Formula  System  Functional  Remark  Result
clean copper (111) surface  reaction [C2H3O2]* + Ru(PhEt)(Et-chd) → [C2H3O2]Ru(PhEt)* + Et-chd (Ru(PhEt)(Et-chd) = (1-ethyl-1,4-cyclohexadiene)(ethylbenzene)ruthenium) at a full inhibitor layer of acetic acid (bound by AcOH → C2H3O2* + ½ H2; 6.7 per nm²), 1.48 nm² periodic slab, gas held at 10 Pa  transition-state theory on rev-vdW-DF2//r²SCAN+rVV10  not checked against measurements; from a constrained structure, not a true saddle; the true top may be higher; with estimated vibrations  Arrhenius activation energy Ea with the adsorbed state as initial state, T = 250 °C 2.06 eV; log10(k/s⁻¹) from the adsorbed state at 250 °C -4.0; log10 γ (γ = reaction probability per collision) at 250 °C -19.4
amorphous HfO2 surface bearing 6.7 OH groups per nm²  H2O adsorbed on a full inhibitor layer of 1-hexyne (bound by BuCCH + OH* → C6H9* + H2O; 5.0 per nm²), surface cell area 1.19 nm²  r²SCAN+rVV10  one patch of a glass that a learned potential made; the reference surface relaxed to a lower form  shortest distance from the molecule's O to the surface's Hf 2.35 Å; shortest distance from the molecule's H to the surface's O 1.76 Å; sum of the Bader net atomic charges over the adsorbed molecule -0.01 e
amorphous SiO2 surface bearing 4.1 OH groups per nm²  reaction O-H* + AlH3(NMe3) → O-AlH2(NMe3)* + H2 (AlH3(NMe3) = trihydrido(trimethylamine)aluminium), surface cell area 1.45 nm²  r²SCAN+rVV10  not checked against measurements; one patch of a glass that a learned potential made; the slab has a lower form  reaction energy from the separated reactants to the adsorbed products -2.34 eV; overall reaction energy, separated reactants to separated products -2.27 eV; energy cost of desorbing the volatile by-product 0.07 eV
bare TiN(100) slab  reaction [CH3O]* + Mo(cht)(CO)3 → [CH3O]Mo(cht)(CO)2* + CO (Mo(cht)(CO)3 = tricarbonyl(cycloheptatriene)molybdenum) at a full inhibitor layer of trimethoxy(propyl)silane (bound by Si(nPr)(OMe)3 → SiC5H13O2* + CH3O*; 1.7 per nm²), less one molecule per cell,, 1.78 nm² periodic slab, gas held at 10 Pa  transition-state theory on r²SCAN+rVV10  not checked against measurements; a spectator ligand has slipped on or left its metal; an unconfirmed saddle; the separated products may be too high; with estimated vibrations  log10 of net reaction events per site per second at 150 °C, disregarding competing reactions -8.8; log10 of net reaction events per site per second at 250 °C, disregarding competing reactions -3.9; log10 of net reaction events per site per second at 350 °C, disregarding competing reactions -0.7
clean tungsten (110) surface  reaction C5H7N2* + H2O → IMe + OH* at a full inhibitor layer of 1,3-dimethylimidazol-2-ylidene (bound by IMe → C5H7N2* + ½ H2; 3.4 per nm²), surface cell area 1.48 nm²  optB88-vdW//r²SCAN+rVV10  r2SCAN+rVV10 missed its lab check on layers' densities and losses; other bonds change too  reaction barrier from the adsorbed state 0.55 eV; transition-state energy relative to the separated reactants 0.17 eV; reaction energy from the separated reactants to the adsorbed products -0.69 eV; overall reaction energy, separated reactants to separated products 0.95 eV; energy cost of desorbing the volatile by-product 1.64 eV
clean ruthenium (0001) surface  tris(acetylacetonato)ruthenium adsorbed on a full inhibitor layer of (dimethylamino)trimethylsilane (bound by SiMe3(NMe2) → SiC5H14N* + ½ H2; 1.9 per nm²), surface cell area 1.57 nm²  transition-state theory on optB88-vdW//r²SCAN+rVV10  not checked against measurements; with estimated vibrations  molecular desorption activation energy from the local Arrhenius slope at 250 °C 1.09 eV; log10 of the first-order rate constant for molecular desorption in s⁻¹ at 150 °C 6.5; log10 of the first-order rate constant for molecular desorption in s⁻¹ at 250 °C 9.0; log10 of the first-order rate constant for molecular desorption in s⁻¹ at 350 °C 10.7